Simulation summary

## Sc2InY3N6 (P-3m1)
PBEsol results
effective mass of electrons: 0.32 mₑ

## ZnAg2TiS4 (I-4)
PBEsol results
effective mass of electrons: 0.78 mₑ

## LiInS2 (P-4m2)
r²SCAN+SOC results
effective mass of electrons: 0.25 mₑ

## ZnPb₃STe₂Se (Pm, #6)
r²SCAN results
effective mass of electrons: 0.28 mₑ

## Al₂CdSe₃Te (P1, #1)
r²SCAN results
effective mass of electrons: 0.21 mₑ

## CoCaKH₆ (F-43m, #216)
PBEsol results
effective mass of electrons: 0.77 mₑ

## InGa2Al3Sb6 (P3m1)
r²SCAN results
effective mass of electrons: 0.05 mₑ

## AuLaS₂ (Pmma, #51)
r²SCAN results
remark: doubtful: the gap is so narrow that the bands may be inverted
effective mass of electrons: 0.50 mₑ

## Y₂Se₃ (C2/m, #12)
LDA results
remark: doubtful
effective mass of electrons: 0.33 mₑ

## NaCuS (P63/mmc)
LDA results
effective mass of electrons: 0.11 mₑ

## KSrAs (F-43m)
WC results
effective mass of electrons: 0.19 mₑ

## NiAs₂ (C2/c, #15)
LDA results
remark: doubtful: the gap is so narrow that the bands may be inverted
effective mass of electrons: 0.16 mₑ

## ordered Mg₀.₈Hg₀.₂O (I4/m, #87)
mBEEF results
effective mass of electrons: 0.33 mₑ

## ordered Cs₀.₅Rb₀.₅LiSe (P4mm, #99)
r²SCAN+D3(BJ)-ATM results
effective mass of electrons: 0.29 mₑ

## CaPbCdO2Cl2 (Cm)
PBEsol results
effective mass of electrons: 0.86 mₑ

## ordered Sc₀.₅Al₀.₅BN₂ (Pm, #6)
r²SCAN results
effective mass of electrons: 1.95 mₑ

## MgCa₂PAs (Cmc2₁, #36)
r²SCAN results
effective mass of electrons: 0.38 mₑ

## ordered WS₀.₅Te₀.₂₅Se₁.₂₅ (Cm, #8)
r²SCAN+rVV10 results
effective mass of electrons: 0.46 mₑ

## AgK₄RbSb₂ (R-3m, #166)
r²SCAN results
effective mass of electrons: 0.21 mₑ

## ordered NaHgTe₀.₂₅Se₀.₇₅ (Cm, #8)
r²SCAN results
effective mass of electrons: 0.37 mₑ

## Mg2PbSnS4 (P2/m)
TASK results
remark: doubtful
effective mass of electrons: 0.35 mₑ

## ordered CsK₀.₇₅Rb₀.₂₅Te (P-43m, #215)
PBEsol results
effective mass of electrons: 0.31 mₑ

## Ga₂BaSiN₄ (I-42m, #121)
TASK results
effective mass of electrons: 0.21 mₑ

## AlGaHgTe₂Se₂ (C2, #5)
r²SCAN results
remark: doubtful
effective mass of electrons: 0.17 mₑ